Simulation summary

According to ωB97M-V/SMD//B3LYP-D4, the conversion of H2O and SiCl(OSiH3)3 to SiH3(OH) and SiCl(OH)(OSiH3)2 in an aqueous medium (in pure water, 1 M undissociated molecules, continuum solvation only) (remark: checked against only a few measurements) has a Gibbs energy of reaction at 25 °C of 7.6 kJ/mol and an electronic energy of reaction of 18.1 kJ/mol. At the PBE0-D3(BJ)/SMD//B3LYP-D4 level, the aqueous reaction HF + SiH(GeH3)3 → SiHF(GeH3)2 + GeH4 (undissociated molecules at 1 mol/L in pure water, no explicit solvent) (remark: checked against only a few measurements; the continuum hydrates HF too weakly) shows a Gibbs energy of reaction at 25 °C of -62.7 kJ/mol. At the ωB97M-V/C-PCM//B3LYP-D4 level, the formation of Ti(NH2)4 and Ti(OH)(NH2)3 from H2O and Ti(NH2)3(NHTi(NH2)3) in an aqueous medium (in pure water, 1 M undissociated molecules, continuum solvation only) (remark: checked against only a few measurements) shows a Gibbs energy of reaction at 25 °C of -88.3 kJ/mol. At the r2SCAN-D4/SMD//B3LYP-D4 level, the aqueous reaction H3PO4 + Zr(OH)3(OSi(OH)3) → Si(OH)3(OP(O)(OH)2) + Zr(OH)4 (in pure water, 1 M undissociated molecules, continuum solvation only) (remark: checked against only a few measurements) shows a Gibbs energy of reaction at 25 °C of 19.4 kJ/mol. At the ωB97M-V/SMD//B3LYP-D4 level, the forward reaction of the aqueous equilibrium Si(CH3)3(OSi(OH)3) + NH2OH ⇌ Si(CH3)3(ONH2) + Si(OH)4 (in pure water, 1 M undissociated molecules, continuum solvation only) (remark: checked against only a few measurements) shows a Gibbs energy of reaction at 25 °C of 15.8 kJ/mol and an electronic energy of reaction of 22.4 kJ/mol. According to DLPNO-CCSD(T)/CBS//B3LYP-D4 plus ωB97M-V/SMD solvation, the conversion of H2O2 and Si(OH)3(SiH3) to H2O and Si(OH)3(OSiH3) in an aqueous medium (in pure water, 1 M undissociated molecules, continuum solvation only) (remark: checked against only a few measurements) has a Gibbs energy of reaction at 25 °C of -557.8 kJ/mol. At the ωB97M-V/SMD//B3LYP-D4 level, the aqueous reaction H2O + Sn(OH)3(OIn(OH)2(H2O)) → In(OH)3(H2O) + Sn(OH)4 (undissociated molecules at 1 mol/L in pure water, no explicit solvent) (remark: checked against only a few measurements) shows a Gibbs energy of reaction at 25 °C of -1.9 kJ/mol and an electronic energy of reaction of 34.0 kJ/mol. At the ωB97M-V/C-PCM//B3LYP-D4 level, the conversion of H2O and GeHF2(SiH3) to H2 and GeF2(OH)(SiH3) in an aqueous medium (in pure water, 1 M undissociated molecules, continuum solvation only) (remark: checked against only a few measurements) shows a Gibbs energy of reaction at 25 °C of -31.6 kJ/mol. According to ωB97M-V/C-PCM//B3LYP-D4, the conversion of H2O and Ga(OH)2(SbH2)(H2O) to Ga(OH)3(H2O) and SbH3 in an aqueous medium (in pure water, 1 M undissociated molecules, continuum solvation only) (remark: checked against only a few measurements) has a Gibbs energy of reaction at 25 °C of -0.3 kJ/mol. At the ωB97M-V/SMD//B3LYP-D4 level, the conversion of H2O2 and Ge(OH)3(SiH3) to H2O and Ge(OH)3(OSiH3) in an aqueous medium (in pure water, 1 M undissociated molecules, continuum solvation only) (remark: checked against only a few measurements) shows a Gibbs energy of reaction at 25 °C of -444.8 kJ/mol and an electronic energy of reaction of -458.2 kJ/mol. According to DLPNO-CCSD(T)/CBS//B3LYP-D4 plus ωB97M-V/SMD solvation, the formation of GeF2(OH)(OOH) and Ge(OH)4 from H2O2 and Ge(OH)3(OGeF2(OH)) in an aqueous medium (in pure water, 1 M undissociated molecules, continuum solvation only) (remark: checked against only a few measurements) has a Gibbs energy of reaction at 25 °C of 24.6 kJ/mol. According to PBE0-D3(BJ)/SMD//B3LYP-D4, the conversion of HOCl and SiH(SiH3)3 to HCl and Si(OH)(SiH3)3 in an aqueous medium (in pure water, 1 M undissociated molecules, continuum solvation only) (remark: checked against only a few measurements) has a Gibbs energy of reaction at 25 °C of -302.2 kJ/mol.